Formula & System & Method & Remark & d$_{min}$(N_ads-Mo_surf) [Å] & d$_{min}$(Hf_ads-O_surf) [Å] & Largest Δd(Hf-N) on adsorption [Å] & Largest Δd(C-N) on adsorption [Å] & Largest Δd(C-H) on adsorption [Å] \\
\hline
Hf(NMe2)4 adsorbed on Mo(110), with half a layer of O in threefold hollows (2×1) & coverage 0.89 per nm², intact & r2SCAN+rVV10 & partly dissociated, with a bond stretched by over 18%; at best metastable, as a reacted form is lower in r2SCAN+rVV10 & 2.30 & 2.18 & 0.417 & 0.043 & -0.010 \\